Si(100)-(2×1), with one OH and one H on each dimer, and every OH on the same side of the row, band of the Si-H stretch of SiH bonded to three Si (one mode per cell) at the reacting site after the step O-H* + HfCl4 → O-HfCl3* + HCl, 1.2 nm² cell / DFT (PBEsol) (remark: not checked against measurements; the product may have lower forms; rough, from few k-points) / infrared intensity (per cell, summed over both in-plane directions): 6.9 km/mol